{"compound": "monoclinic La6 Sb3 Se2 Te1", "space_group": "C2/m, monoclinic", "method": "r2SCAN+rVV10", "(ρλ)_max (worst transport axis) [×10⁻¹⁶ Ω m²]": 29.3}
{"compound": "Sr3CaMg3", "space_group": "Cmmm", "method": "r2SCAN", "(ρλ)_max (worst transport axis) [×10⁻¹⁶ Ω m²]": 22.2}
{"compound": "Ca3Au2In", "space_group": "P4/mmm", "method": "r2SCAN", "(ρλ)_max (worst transport axis) [×10⁻¹⁶ Ω m²]": 21.7}
{"compound": "tetragonal Cl1 Ga4 La3", "space_group": "I4/mcm, tetragonal", "method": "r2SCAN", "(ρλ)_max (worst transport axis) [×10⁻¹⁶ Ω m²]": 38.4}
{"compound": "tetragonal Au2 Rh1 Sc1", "space_group": "I4/mmm, tetragonal", "method": "r2SCAN", "(ρλ)_max (worst transport axis) [×10⁻¹⁶ Ω m²]": 30.3}
{"compound": "Ba2Pd4In5", "space_group": "Fmmm", "method": "r2SCAN", "(ρλ)_max (worst transport axis) [×10⁻¹⁶ Ω m²]": 22.0}
{"compound": "monoclinic Ac2 Fe1 O6 Zn1", "space_group": "C2/m, monoclinic", "method": "r2SCAN+U", "(ρλ)_max (worst transport axis) [×10⁻¹⁶ Ω m²]": 52.0, "transport spin polarization [%]": 100}
{"compound": "tetragonal Ca1 Ir2 Ta1 Zr1", "space_group": "I-4m2, tetragonal", "method": "r2SCAN", "(ρλ)_max (worst transport axis) [×10⁻¹⁶ Ω m²]": 20.1}
{"compound": "tetragonal Bi4 In4 Sn1", "space_group": "I4/m, tetragonal", "method": "r2SCAN+rVV10", "(ρλ)_max (worst transport axis) [×10⁻¹⁶ Ω m²]": 11.8}
{"compound": "Ti4CuSnN2", "space_group": "P-6m2", "method": "r2SCAN", "(ρλ)_max (worst transport axis) [×10⁻¹⁶ Ω m²]": 58.5}
{"compound": "tetragonal Ni4 P2 Ta1", "space_group": "P42/mnm, tetragonal", "method": "r2SCAN", "(ρλ)_max (worst transport axis) [×10⁻¹⁶ Ω m²]": 16.8}
{"compound": "Ca8Rh2Cu", "space_group": "Cm", "method": "r2SCAN", "(ρλ)_max (worst transport axis) [×10⁻¹⁶ Ω m²]": 39.9}
{"compound": "monoclinic Ga2 Hf4 In5", "space_group": "P2/m, monoclinic", "method": "r2SCAN", "(ρλ)_max (worst transport axis) [×10⁻¹⁶ Ω m²]": 59.1}
{"compound": "Y7Rh2S2", "space_group": "Imm2", "method": "r2SCAN", "(ρλ)_max (worst transport axis) [×10⁻¹⁶ Ω m²]": 111}
{"compound": "Ta4Nb5Pd2", "space_group": "P-1", "method": "r2SCAN", "(ρλ)_max (worst transport axis) [×10⁻¹⁶ Ω m²]": 17.4}
{"compound": "tetragonal Ir2 Mn1 Mo1", "space_group": "P4/mmm, tetragonal", "method": "r2SCAN", "(ρλ)_max (worst transport axis) [×10⁻¹⁶ Ω m²]": 8.80, "transport spin polarization [%]": -20}
{"compound": "orthorhombic Lu2 Mo3 Si4", "space_group": "Pnma, orthorhombic", "method": "r2SCAN", "(ρλ)_max (worst transport axis) [×10⁻¹⁶ Ω m²]": 134}
{"compound": "tetragonal Cr1 Pt6 W1", "space_group": "P4/mmm, tetragonal", "method": "r2SCAN", "(ρλ)_max (worst transport axis) [×10⁻¹⁶ Ω m²]": 27.0, "transport spin polarization [%]": 41}
{"compound": "rhombohedral Ir1 La6 Pt2 Ru1", "space_group": "R3, rhombohedral", "method": "r2SCAN", "(ρλ)_max (worst transport axis) [×10⁻¹⁶ Ω m²]": 33.5}
{"compound": "orthorhombic Ir1 Nb14 W1", "space_group": "Cmmm, orthorhombic", "method": "r2SCAN", "(ρλ)_max (worst transport axis) [×10⁻¹⁶ Ω m²]": 10.2}
{"compound": "Y2Pd9Sb", "space_group": "P4/mmm", "method": "r2SCAN", "(ρλ)_max (worst transport axis) [×10⁻¹⁶ Ω m²]": 49.9}
{"compound": "triclinic Mg1 Pd8 Te2", "space_group": "P-1, triclinic", "method": "r2SCAN", "(ρλ)_max (worst transport axis) [×10⁻¹⁶ Ω m²]": 26.1}
{"compound": "monoclinic Co1 Se2 Te1", "space_group": "P21/m, monoclinic", "method": "r2SCAN+rVV10", "(ρλ)_max (worst transport axis) [×10⁻¹⁶ Ω m²]": 70.8}
{"compound": "ScHf7", "space_group": "Immm", "method": "r2SCAN", "(ρλ)_max (worst transport axis) [×10⁻¹⁶ Ω m²]": 34.4}
{"compound": "tetragonal Mg1 Rh1 Zr4", "space_group": "P4/mmm, tetragonal", "method": "r2SCAN", "(ρλ)_max (worst transport axis) [×10⁻¹⁶ Ω m²]": 44.4}
{"compound": "tetragonal Ag4 Al3 La2 Zn1", "space_group": "P-4m2, tetragonal", "method": "r2SCAN", "(ρλ)_max (worst transport axis) [×10⁻¹⁶ Ω m²]": 21.7}
{"compound": "Zr8C3As2N3", "space_group": "P-3m1", "method": "r2SCAN", "(ρλ)_max (worst transport axis) [×10⁻¹⁶ Ω m²]": 102}
{"compound": "orthorhombic Rh1 Ta4 W3", "space_group": "Pmmm, orthorhombic", "method": "r2SCAN", "(ρλ)_max (worst transport axis) [×10⁻¹⁶ Ω m²]": 12.1}
{"compound": "hexagonal As2 Ni1 Zr2", "space_group": "P63/mmc, hexagonal", "method": "r2SCAN", "(ρλ)_max (worst transport axis) [×10⁻¹⁶ Ω m²]": 46.3}
{"compound": "orthorhombic Mg1 N1 Sc2", "space_group": "Cmcm, orthorhombic", "method": "r2SCAN", "(ρλ)_max (worst transport axis) [×10⁻¹⁶ Ω m²]": 58.5, "transport spin polarization [%]": 2}
{"compound": "SrCa3Pt", "space_group": "Cmmm", "method": "r2SCAN", "(ρλ)_max (worst transport axis) [×10⁻¹⁶ Ω m²]": 36.7}
{"compound": "tetragonal Ag1 P1 Pd5", "space_group": "P4/mmm, tetragonal", "method": "r2SCAN", "(ρλ)_max (worst transport axis) [×10⁻¹⁶ Ω m²]": 13.3}